First-principles data

Calculations on an unsupported (110) thin film of polar orthorhombic HfO2 (space group Pmn21) with a thickness of 5 metal-atom layers (indexed on a 3.4 × 5.1 × 3.8 Å cell, with 4 H2O taken up on each face per 47 Å² cell) with r2SCAN on r2SCAN+rVV10 geometries (remark: not checked against measurements; sensitive to the arrangement of H) yield a magnitude of the vacuum-level offset between the two faces of 0.01 eV. Calculations on a free-standing (010) slab of polar orthorhombic (Pca21) Hf0.5Zr0.5O2 with 6 cation layers (polar axis c, Hf and Zr in alternate planes, with 1 H2O taken up on each face per 27 Å² cell) with LDA on r2SCAN+rVV10 geometries (remark: not checked against measurements; sensitive to the arrangement of H) yield a magnitude of the vacuum-level offset between the two faces of 0.01 eV. With r2SCAN+rVV10, we obtain for a free-standing (011) film of 8 cation layers cut from monoclinic (P21/c) ZrO2 (with 3 NH3 taken up on each face per 38 Å² cell) (remark: not checked against measurements; sensitive to the arrangement of H) a magnitude of the vacuum-level offset between the two faces of 0.00 eV and an ionisation energy minus that of the adsorbate-free film (taken from the bulk valence band edge, mean of both sides) of -1.86 eV. With LDA on r2SCAN+rVV10 geometries, we obtain for a substrate-free brookite-type TiO2 film ((100) orientation, 6 cation layers) (indexed on a 9.2 × 5.4 × 5.1 Å cell, with 4 H2O taken up on each face per 28 Å² cell) (remark: not checked against measurements; some molecules are loosely bound and turn easily; sensitive to the arrangement of H) a magnitude of the vacuum-level offset between the two faces of 0.01 eV. Calculations on a free-standing rutile (P42/mnm) GeO2(101) slab with 6 cation layers (2×1 cell, with 2 HCl taken up on each face per 46 Å² cell) with r2SCAN on r2SCAN+rVV10 geometries (remark: not checked against measurements; sensitive to the arrangement of H) yield a magnitude of the vacuum-level offset between the two faces of 0.00 eV. With PBEsol on r2SCAN+rVV10 geometries, we obtain for a (-201)-oriented freestanding β-Ga2O3 (C2/m) film 6 cation layers thick (indexed on a 12.2 × 3.0 × 5.8 Å cell, 2×1 cell, with 2 × (O replaced by NH) on each face per 45 Å² cell) (remark: not checked against measurements; sensitive to the arrangement of H) a magnitude of the vacuum-level offset between the two faces of 0.01 eV.